With PET-OMat-S (machine-learned potential), we obtain for F4FeMn in Cmmm, No. 65 a lowest ω_opt(Γ) (< 0 if imaginary) of 34.91 cm^-1.